First-principles data

At the RPBE on r2SCAN+rVV10 geometries level, a shorted metal-ferroelectric-metal structure of Pca2_1 Hf0.5Zr0.5O2(001) with W(110) as top and bottom electrodes (8 cation planes thick, ordered alloy, bcc W strained to fit the film, abrupt single-domain model, polarization counted from cubic fluorite, with 1/2 O removed and 1/2 N added for each outermost cation at its top interface, polarized toward the top interface) (remark: not checked against measurements; includes any change in the interface's reconstruction) shows an energy change from the stoichiometric interface (relative to O2 and N2 at 0 K, uncorrected) of 2.01 eV per O replaced.

At the LDA on r2SCAN+rVV10 geometries level, a shorted metal-ferroelectric-metal structure of Pca2_1 Hf0.5Zr0.5O2(111) with Ru(0001) as top and bottom electrodes (6 cation planes thick, ordered alloy, hcp Ru strained to fit the film, abrupt single-domain model, polarization counted from cubic fluorite, with 1/2 O removed and 1/2 N added for each outermost cation at its top interface, polarized toward the top interface) (remark: not checked against measurements; includes any change in the interface's reconstruction) shows an energy change from the stoichiometric interface (relative to O2 and N2 at 0 K, uncorrected) of 1.80 eV per O replaced.